Calculated properties

r2SCAN meta-GGA gives hexagonal Rh6HfAs4 (space group P-6m2, No. 187) a ΔEf of -0.60 eV/atom.